DFT results

- zircon (ZrSiO4), V_Zr–P_Si center, charge -1, atom: Zr with 7 O at 2.08 to 2.22 Å, 3.5 Å from the defect: r²SCAN ΔSCF (remark: such values missed their lab check, which had only other elements) core-level Zr 3d binding-energy shift (relative to the perfect crystal) -0.05 eV, initial-state part of the Zr 3d shift (relative to the perfect crystal) -0.08 eV, final-state (screening) part of the Zr 3d shift (relative to the perfect crystal) 0.03 eV
- ZnO (P63mc) with Tl on 6.25% of the Zn sites (2.6×10²¹ cm⁻³), periodic array of neutral dopants, at the undoped r2SCAN lattice, no spin-orbit coupling: DFT-r2SCAN (remark: not checked against measurements) shift of the valence band edge on doping (aligned at the host's cores) 0.016 eV, spectral weight kept by the valence band edge 88 %, share of the valence band edge on Tl 0.3 %, shift of the conduction band edge on doping (aligned at the host's cores) -0.675 eV, spectral weight kept by the conduction band edge 80 %, share of the conduction band edge on Tl 20 %
- gas-phase dissociative electron attachment e⁻ + Sc(NH2)(NEtMe)2 → Sc(NEtMe)2⁻ + NH2: B2GP-PLYP-D3(BJ)//ωB97X-D3(BJ) (remark: not checked against measurements) thermochemical threshold energy at 0 K 3.79 eV
- amorphous phase of HfSiO4, reaction Hf-O + CH3OH → Hf-OCH3 + H-O of one molecule with one Hf-O bond, one representative bond of length 2.11 Å between the attacked Hf (bound to 6 O) and the departing O (bound to 1 Si and 2 Hf, at 92° and 135° to the bond): r²SCAN on r²SCAN+rVV10 geometries (remark: not checked against measurements; a learned potential made the glass; the search is unsure in glasses with a metal) energy of the molecule beside the bond before it reacts (relative to the free gas and the empty glass) 0.76 eV